| compound | symmetry | system | method | remark | ΔEf [eV] |
|---|---|---|---|---|---|
| trigonal Pt5S2Se3Te5 | P3m1 | point defect v_{Te}[0] (site 1 of 5), 60-atom cell, from the pure elements | r2SCAN+SOC | doubtful: it includes the strain energy of another functional's geometry | 1.79 |
| tetragonal TaCu3Zn2 | P4/mmm | point defect v_{Ta}[0], 24-atom cell, from the pure elements | SG4 | doubtful: it includes the strain energy of another functional's geometry | 2.73 |
| monoclinic MnCu4Sn | Cm | point defect v_{Sn}[0], 36-atom cell, from the pure elements | GGA-PBEsol | - | 2.60 |
| CuIn5S4Se4 | P-42m | neutral Se vacancy, 28-atom cell, from the pure elements | DFT-LDA | doubtful: it includes the strain energy of another functional's geometry | 2.07 |
| monoclinic Ta2NbMoCo12 | C2 | point defect v_{Ta}[0], 32-atom cell, from the pure elements | DFT-LDA | doubtful: it includes the strain energy of another functional's geometry | 5.83 |
| cubic NaMgIrH6 | F-43m | point defect Na_{Mg}[0], 36-atom cell, from the pure elements | PET-OMat-S (machine-learned potential) | - | 0.47 |
| InGa5TeSe5 | - | neutral In-on-Ga antisite (site 1 of 5) in a sheet, 36-atom cell, from the pure elements | r2SCAN+rVV10 | - | 0.23 |
| monoclinic Zr7C3N4 | Cm | point defect v_{C}[0] (site 1 of 3), 42-atom cell, from the pure elements | r2SCAN meta-GGA | - | 1.84 |
| rhombohedral Cd4Zn3S5Te2 | R3m | point defect v_{S}[0] (site 3 of 5), 42-atom cell, from the pure elements | HSE06 hybrid DFT | doubtful: it includes the strain energy of another functional's geometry | 2.98 |
| monoclinic Cd3Hg2Se2Te3 | Cm | point defect v_{Se}[0] (next to 1 Cd and 3 Hg), 30-atom cell, from the pure elements | GGA-PBEsol | - | 1.61 |
| monoclinic In2BiSbTe4 | P2/m | point defect v_{In}[0] (site 2 of 2), 32-atom cell, from the pure elements | PET-OMAD-S (machine-learned potential) | - | 0.19 |
| orthorhombic Mg2Cd2S3Se | Cmmm | point defect v_{Cd}[0], 32-atom cell, from the pure elements | SevenNet-0 (machine-learned potential) | - | 1.92 |
| Ta4CuTe4Se4 | I-4m2 | neutral B interstitial, 26-atom cell, from the pure elements | r2SCAN+D3(BJ)-ATM+SOC | doubtful: it includes the strain energy of another functional's geometry | 1.46 |
| trigonal BaPtBiO6 | P312 | point defect O_{i}[0], 27-atom cell, from the pure elements | WC | doubtful: it includes the strain energy of another functional's geometry | 0.53 |
| orthorhombic Y4Pd3Cu | Pmm2 | point defect Pd_{i}[0], 32-atom cell, from the pure elements | DFT-LDA | doubtful: it includes the strain energy of another functional's geometry | -0.67 |
| hexagonal ScSe | P6_3/mmc | point defect O_{i}[0], 36-atom cell, Sc-rich | r2SCAN meta-GGA | doubtful: it includes the strain energy of another functional's geometry | -2.83 |
| triclinic Si7C4Ge3 | P1 | point defect v_{C}[0] (site 2 of 4), 28-atom cell, from the pure elements | r2SCAN+SOC | doubtful: it includes the strain energy of another functional's geometry | 1.36 |
| hexagonal Mg2La | P6_3/mmc | point defect v_{Mg}[0] (site 1 of 2), 36-atom cell, La-rich | MACE-MPA-0 (machine-learned potential) | - | 1.26 |
| Ga2TeS | Cm | neutral Ga vacancy (site 1 of 6), 36-atom cell, from the pure elements | DFT-LDA | doubtful: it includes the strain energy of another functional's geometry | 2.66 |
| V3W2Al | P4/mmm | neutral W-on-Al antisite, 24-atom cell, from the pure elements | GGA-PBEsol | - | 0.59 |
| In6P2AsSb3 | Pmm2 | neutral In interstitial, 24-atom cell, from the pure elements | GGA-PBEsol | doubtful | 1.43 |
| monoclinic GeSi13C2 | Cm | point defect O_{i}[0], 32-atom cell, from the pure elements | GGA-PBEsol | - | -3.14 |
| CuGeO3 | - | point defect v_{Cu}[0] in a sheet, 30-atom cell, from the pure elements | GAM | not the ground state; doubtful: it includes the strain energy of another functional's geometry | 2.37 |
| Pb2CdSnTe4 | P4mm | neutral Sn-on-Pb antisite (site 2 of 2), 32-atom cell, from the pure elements | HSE06 hybrid DFT | doubtful: it includes the strain energy of another functional's geometry | 0.37 |